With mBEEF, we obtain for the (100) facet of TiRh2Al (#139) (4.1 Å thin film) a work function of 4.51 eV.

Calculations on the (110) facet of Pd2NiAu (#123) (7.9 Å thin film) with HSE06 (remark: doubtful: the cells may be in different spin or electronic states, so their differences needn't come from the stated change) yield a work function of 4.83 eV.

Calculations on the (100) surface of Y3CuO (Cmcm) (3.6 Å film) with r²SCAN yield a work function of 2.86 eV.

With vdW-DF3-opt1, we obtain for a (10-10) film of Zr3O (thickness ~8 Å, S replacing the outermost O atoms) a work function of 3.51 eV.

Calculations on the (110) facet of ordered In0.6Ga0.4Te (#139) (6.1 Å thin film) with LDA yield a work function of 4.75 eV.

Calculations on the (110) facet of Hf2Ru (#123) (9.1 Å thin film) with LDA yield a work function of 3.93 eV.

With EV93, we obtain for the (10-10) facet of Sc2CoAl3 (#194) (13.6 Å thin film) a work function of 3.23 eV.

Calculations on Br substituting for Te (site 2 of 3) in a sheet of Bi2Te3 (1 in 18) with PBEsol (remark: doubtful) yield a work function of 4.14 eV.